crystal; system; theory; remark; long-range diffusion barrier relative to the most stable site, q = +1 [eV]
extra H atom placed interstitially in amorphous In-Ga-Sn-Zn oxide with In:Ga:Sn:Zn = 2:1:1:2; 145-atom sample no. 5; HSE06 (relaxed in HSE06); "a learned potential made the glass; the activation energy is too high, to judge by measurements on In-Ga-Zn oxides"; 1.39
H interstitial in amorphous In-Sn-O (In:Sn = 5:1); 155-atom sample no. 1; HSE06 (relaxed in HSE06); "a learned potential made the glass; the activation energy is too high, to judge by measurements on In-Ga-Zn oxides"; 1.40